Compound	Space group	Case	Functional	max. atomic spin moment m$_s$ [μ_B]
RbErS2	R-3m	at 4 GPa	SOGGA	2.729